DFT results

zinc telluride [P42/mnm], (100) slab, slab thickness = 7.4 Å by DFT-PBEsol -> ionization potential 5.06 eV [observed: ZnTe (cubic): ionisation energy = 5.76 eV (298 K, photoelectric threshold)]
GdPdTl [P-62m], (10-10) slab, slab thickness = 13.3 Å by CHGNet 0.3.0 (machine-learned potential) -> surface energy 0.54 J/m²